With PW91, we obtain for the neutral Ge vacancy (next to 3 Ge and 1 Sn) in ordered Sn0.25Ge0.75 [Fmm2, no. 42] (32-site supercell, μ_Sn at the Sn-rich limit) (remark: doubtful: it includes the strain energy of another functional's geometry) a formation energy of 1.20 eV.
With r2SCAN meta-GGA, we obtain for neutral O at an interstitial site in Li2Y [Fd-3m, no. 227] (24-site supercell, μ_Y at the Y-rich limit) (remark: doubtful: it includes the strain energy of another functional's geometry) a formation energy of -5.97 eV.
Calculations on a neutral Ta self-interstitial in TaNbC [P3m1, no. 156] (27 atoms per supercell, pure elements as reference) with r2SCAN meta-GGA yield a formation energy of 8.53 eV.
Calculations on the neutral Ge vacancy (site 3 of 5) in ordered Si0.5Ge2.5N4 [Pm, no. 6] (28 atoms per supercell, pure elements as reference) with r²SCAN+rVV10 (remark: doubtful: it includes the strain energy of another functional's geometry) yield a formation energy of 9.06 eV.
Calculations on a neutral Si-on-Co antisite in epsilon-CoSi (32-site supercell, μ_Si at the Si-rich limit) with GGA-PBEsol yield a formation energy of 2.12 eV.
With SevenNet-0 (machine-learned potential), we obtain for the neutral Tl vacancy (next to 3 P and 1 Sb) in Tl3Al3P3SbAs2 [P31m, no. 157] (36 atoms per supercell, pure elements as reference) a formation energy of 1.83 eV.
Calculations on a neutral As vacancy (site 3 of 5) in Ga6PAs5 [P3m1] (36-atom cell, from the pure elements) with PBEsol+D3(BJ) yield a formation energy of 2.98 eV.
With PBE+D3(BJ), we obtain for a neutral Ga-on-As antisite in CuAu-I ordered In0.5Ga0.5As [P-4m2, no. 115] (biaxially strained by +1.5% in the (001) plane, supercell of 32 atoms, pure-element chemical potentials) (remark: doubtful: it includes the strain energy of another functional's geometry) a formation energy of 1.87 eV.
With GGA-PBEsol, we obtain for a neutral C-on-Si antisite (next to 2 C) in Si3C [P-4m2, no. 115] (+1.2% biaxial (001) strain, 32-atom supercell, C-rich conditions) a formation energy of 2.76 eV.
With r2SCAN meta-GGA, we obtain for a neutral In-on-As antisite in InAl2P2As [P3m1, no. 156] (54 atoms per supercell, pure elements as reference) (remark: doubtful) a formation energy of 3.64 eV.
Calculations on a neutral Zr vacancy in tetragonal ZrOS [P4/nmm] (24-atom cell, from the pure elements) with SevenNet-l3i5 (machine-learned potential) yield a formation energy of 8.68 eV.
With GGA-PBE, we obtain for a neutral B self-interstitial in LiBC5 [Amm2, no. 38] (28 atoms per supercell, pure elements as reference) a formation energy of 3.97 eV.